With r2SCAN, we obtain for an O atom (bonded to 2 Ga and 2 Zn; 3.07 Å from the defect) at an O vacancy (charge 0; the missing O was bonded to 1 Ga and 3 Zn; nearest metals Ga at 1.6 Å, Zn at 1.8 Å, Zn at 2.5 Å, Zn at 2.7 Å and Ga at 3.6 Å) in a-Ga-Zn-O (cation ratio Ga:Zn = 1:1) (remark: not checked against measurements; a learned potential made the glass; with the core hole its sign may differ) an initial-state chemical shift of the O 1s binding energy from its mean in the defect-free film of -0.01 eV and an initial-state oxygen 1s core-electron binding energy minus that of the same atom without the defect of -0.36 eV.